DFT results

the aqueous cleavage of the Si-O bond of Si(OSiH3)2(OH)-OH (a cluster model of SiO2) by H3PO4, 3 further explicit waters, etchant at 1 mol/L, associative path / r²SCAN-D4/SMD//B3LYP-D4 (remark: this method missed its lab check; the change with temperature is unreliable) / log10 k (Eyring, per bond, k in s⁻¹, 80 °C, 1 M etchant): 2.1 / log10 k (Eyring, per bond, k in s⁻¹, 160 °C, 1 M etchant): 2.1
aqueous cleavage of the Si-N bond of Si(NH2)3-N(SiH3)2 (a cluster model of silicon nitride) by HO2⁻ (keeping its O-O bond), explicit solvation by 3 further H2O, 1 mol dm⁻³ etchant, by an associative mechanism / PBE0-D3(BJ)/SMD//B3LYP-D4 (remark: this method missed its lab check; the change with temperature is unreliable; ωB97M-V's Si-N barriers are far below those from measured etch rates) / log10 k (Eyring, per bond, k in s⁻¹, 80 °C, 1 M etchant): 1.2
HF-induced Ge-Ge bond breaking in Ge(GeH₃)(OH)₂-GeH₃ (a germanium cluster model) in water, explicit solvation by 3 further H2O, 1 mol dm⁻³ etchant, by an associative mechanism / LC-ωPBE-D3(BJ)/SMD//B3LYP-D4 (remark: this method missed its lab check; the change with temperature is unreliable; ωB97M-V's barriers for Ge and SiGe are far above those from measured etch rates) / log10 k (Eyring, per bond, k in s⁻¹, 80 °C, 1 M etchant): -10.3
Si–N bond cleavage by aqueous OH⁻ in the silicon nitride cluster model Si(NH₂)₂F-NH₂, explicit solvation by 3 further H2O, 1 mol dm⁻³ etchant, by an associative mechanism / DLPNO-CCSD(T)/CBS//B3LYP-D4 plus ωB97M-V/SMD solvation (remark: this method missed its lab check; the change with temperature is unreliable; ωB97M-V's Si-N barriers are far below those from measured etch rates) / log10 k (Eyring, per bond, k in s⁻¹, 80 °C, 1 M etchant): 1.2
aqueous Y(OH)₂(H₂O)-OY(OH)₂(H₂O) + H₃PO₄ reaction (Y–O cleavage, Y₂O₃ cluster model), 3 extra explicit H2O, [etchant] = 1 M, incoming ligand coordinates to the metal first / LC-ωPBE-D3(BJ)/SMD//B3LYP-D4 (remark: this method missed its lab check; the change with temperature is unreliable; the metal has fewer neighbors than in many solids, so may react far more easily than its film; the metal may hold too few waters; ωB97M-V's barriers on metals are below measured ones; forms with a further bridge, which can be much lower, were left out) / log10 k (Eyring, per bond, k in s⁻¹, 80 °C, 1 M etchant): 5.7 / log10 k (Eyring, per bond, k in s⁻¹, 160 °C, 1 M etchant): 6.9
aqueous Si-N scission of Si(OH)₃-NH₂ (SiN cluster model) by 2 HF, associative route in 1 M pre-associated etchant with 3 extra explicit solvent waters / DLPNO-CCSD(T)/CBS//B3LYP-D4 plus ωB97M-V/SMD solvation (remark: this method missed its lab check; the change with temperature is unreliable; ωB97M-V's Si-N barriers are far below those from measured etch rates) / log10(k_Eyring/s⁻¹) per bond at 80 °C with 1 mol/L pre-associated etchant: 10.6
the aqueous cleavage of the Si-N bond of Si(OH)3-NH2 (a cluster model of silicon nitride) by HF2⁻ with NH4⁺, 3 further explicit waters, etchant at 1 mol/L, its parts already together, associative path / r²SCAN-D4/SMD//B3LYP-D4 (remark: this method missed its lab check; the change with temperature is unreliable; ωB97M-V's Si-N barriers are far below those from measured etch rates) / log10(k_Eyring/s⁻¹) per bond at 80 °C with 1 mol/L pre-associated etchant: 9.9
wet-etch step in which HF and H₃O⁺ in water jointly break the In-N bond of the InN cluster model In(OH)F(H₂O)-NHIn(OH)₂(H₂O), extra explicit H2O: 3, etchant: 1 mol/L, preassociated, pathway: metal binds incoming ligand first / r²SCAN-D4/SMD//B3LYP-D4 (remark: this method missed its lab check; the change with temperature is unreliable; the metal has fewer neighbors than in many solids, so may react far more easily than its film; the metal may hold too few waters; ωB97M-V's barriers on metals are below measured ones; forms with a further bridge, which can be much lower, were left out) / log10(k_Eyring/s⁻¹) per bond at 80 °C with 1 mol/L pre-associated etchant: 1.0
the aqueous cleavage of the Ga-N bond of GaCl2(H2O)-NH2 (a cluster model of GaN) by H3PO4, 3 further explicit waters, etchant at 1 mol/L, a path on which the metal first binds the new group / ωB97M-V/C-PCM//B3LYP-D4 (remark: this method missed its lab check; the change with temperature is unreliable; the metal has fewer neighbors than in many solids, so may react far more easily than its film; the metal may hold too few waters; ωB97M-V's barriers on metals are below measured ones) / log10 k (Eyring, per bond, k in s⁻¹, 80 °C, 1 M etchant): 3.9 / log10 k (Eyring, per bond, k in s⁻¹, 160 °C, 1 M etchant): 3.8
reaction of the HF₂⁻ anion with In(OH)₂(H₂O)–PH₂ (model compound for InP) that cleaves the In–P linkage in water, 3 extra explicit H2O, [etchant] = 1 M, incoming ligand coordinates to the metal first / ωB97M-V/C-PCM//B3LYP-D4 (remark: this method missed its lab check; the change with temperature is unreliable; the metal has fewer neighbors than in many solids, so may react far more easily than its film; the metal may hold too few waters; ωB97M-V's barriers on metals are below measured ones) / log10 k (Eyring, per bond, k in s⁻¹, 80 °C, 1 M etchant): -0.4
oxidation by aqueous H₂SO₅ of the Si–Si bond in silicon modeled as a Si(SiH₃)F₂–SiH₃ cluster, multi-step oxidation pathway, 3 extra explicit waters, 1 mol L⁻¹ pre-associated etchant / PBE0-D3(BJ)/SMD//B3LYP-D4 (remark: this method missed its lab check; the change with temperature is unreliable) / log10(k_Eyring/s⁻¹) per bond at 80 °C with 1 mol/L pre-associated etchant: 1.2 / log10(k_Eyring/s⁻¹) per bond at 130 °C with 1 mol/L pre-associated etchant: 1.4
aqueous cleavage of the Si-H bond of SiH(SiH3)2-H (a cluster model of silicon) by water (helped by ethylenediamine), explicit solvation by 3 further H2O, 1 mol dm⁻³ etchant, by an associative mechanism / LC-ωPBE-D3(BJ)/SMD//B3LYP-D4 (remark: this method missed its lab check; the change with temperature is unreliable) / log10 k (Eyring, per bond, k in s⁻¹, 80 °C, 1 M etchant): -0.7
aqueous cleavage of the Si-C bond of Si(OH)3-CH2NH2 (a cluster model of a low-k film, as made or after a plasma) by F⁻, explicit solvation by 3 further H2O, 1 mol dm⁻³ etchant, by an associative mechanism / ωB97M-V/C-PCM//B3LYP-D4 (remark: this method missed its lab check; the change with temperature is unreliable) / log10 k (Eyring, per bond, k in s⁻¹, 80 °C, 1 M etchant): -4.5
reaction of the HF₂⁻ anion with Ge(SiH₃)₂F–SiH₃ (model compound for SiGe) that cleaves the Ge–Si linkage in water, with 3 extra water molecules treated explicitly, 1 mol L⁻¹ etchant, direct pathway involving no adduct / PBE0-D3(BJ)/SMD//B3LYP-D4 (remark: this method missed its lab check; the change with temperature is unreliable; ωB97M-V's barriers for Ge and SiGe are far above those from measured etch rates) / log10 k (Eyring, per bond, k in s⁻¹, 80 °C, 1 M etchant): -11.3
aqueous-phase Zr–O bond scission via O-attack of NH₂OH on the ZrO₂ model cluster Zr(OH)₃-OZr(OH)₃, with 3 extra water molecules treated explicitly, 1 mol L⁻¹ etchant, direct pathway involving no adduct / PBE0-D3(BJ)/SMD//B3LYP-D4 (remark: this method missed its lab check; the change with temperature is unreliable; the metal has fewer neighbors than in many solids, so may react far more easily than its film; the metal may hold too few waters; ωB97M-V's barriers on metals are below measured ones; forms with a further bridge, which can be much lower, were left out) / log10 k (Eyring, per bond, k in s⁻¹, 80 °C, 1 M etchant): 6.1
reaction of the HF₂⁻ anion with SiF₃–OSi(OSiH₃)₃ (model compound for SiO₂) that cleaves the Si–O linkage in water, explicit solvation by 3 further H2O, 1 mol dm⁻³ etchant, by an associative mechanism / ωB97M-V/C-PCM//B3LYP-D4 (remark: this method missed its lab check; the change with temperature is unreliable; rough, as its top isn't a saddle) / log10 k (Eyring, per bond, k in s⁻¹, 80 °C, 1 M etchant): 6.6